When ZrO2:Al (Pca2₁, 6.25% cation-site substitution, 1.56% of O sites vacant for charge balance) ((111) film at 0% biaxial strain, one quasi-random Zr30Al2O63 cell) is calculated with PBEsol (remark: not checked against measurements), the εr^S (static, mean) is 31.0, the static dielectric constant perpendicular to the film plane at constant strain is 33.3, the one third of the trace of the optical dielectric tensor is 5.39, the εaa(0) at fixed strain, a being the long axis is 22.3, the constant-strain static dielectric constant, b-axis component is 29.7 and the clamped static relative permittivity along the polar axis c is 40.9.

We ran ωB97M-V//r2SCAN+rVV10 on SiHMe3 adsorbed on amorphous SiO2 with 4.1 Si-CH3 per nm² (coverage 0.69 per nm², intact) (remark: not checked against measurements; one small patch, and a learned potential made the glass) and found that its ΔE_ads (negative means binding) is -0.52 eV.

When substitutional N at the O site in low-density amorphous InGaZnO4 (ρ = 5.53 g/cm³) is calculated with DD-PBE0 (remark: a learned potential made the glass; not checked against measurements, and a related check on crystals missed), the standard deviation of the (+1/-1) charge transition level over sites is 0.28 eV and the intersite standard deviation of the height of the (+1/-1) level above the top of the valence band is 0.32 eV.

We ran PBEsol on tetragonal (P42/nmc) Hf0.5Zr0.5O2 with La on 3.12% of the cation sites, Y on 3.12% of the cation sites and compensating vacancies on 1.56% of the O sites (stress-free, one quasi-random Hf15Zr15LaYO63 cell) (remark: not checked against measurements; the tetragonal cell is distorted, and is tetragonal only on average) and found that its shortest lattice parameter of the pseudocubic cell is 5.099 Å, its intermediate pseudocubic lattice constant is 5.100 Å and its pseudocubic long-axis length is 5.176 Å.

When the dissociation of adsorbed ZnF2 into adsorbed ZnF and F on W(110) is calculated with r2SCAN+rVV10//rev-vdW-DF2 (remark: the same calculation in rev-vdW-DF2 missed its lab check; no saddle, as the path falls straight to the products; the top lies below the separated reactants or products), the top of the proposed energy profile, with the gas-phase reactant as the zero of energy is -3.01 eV.

We ran r2SCAN on Cu in Fm-3m (in tension along [100], other stresses relaxed) (remark: past the first instability in r2SCAN) and found that its volumetric strain at a tensile strain of 25% is 11.5 %, its volumetric strain at a tensile strain of 25.6% is 12.0 %, its volumetric strain at a tensile strain of 26.2% is 12.4 %, its volumetric strain at a tensile strain of 27.5% is 13.2 %, its volumetric strain at a tensile strain of 30% is 15.1 % and its volumetric strain at a tensile strain of 32.5% is 16.8 %.

When CH3CHCH2(ads) → CH3CHCH(ads) + H(ads) on Si-terminated tetragonal MoSi2(112) is calculated with r2SCAN+rVV10//rev-vdW-DF2 (remark: not checked against measurements), the ΔE_rxn (species adsorbed separately) is 0.07 eV.

We ran DD-RSH-CAM on Ta at an interstitial site (Ta_{i}) in YAG (YAG) in Ia-3d (remark: a lower state may be missing; spin-orbit coupling matters here, and is left out; less sure for a partly filled d or f shell; an unsure finite-size correction; the host's gap may be too wide; this method missed its lab check) and found that its (+5/+4) thermodynamic transition level above the valence band edge is 4.10 eV and its (+5/+4) thermodynamic transition level below the conduction band edge is 3.98 eV.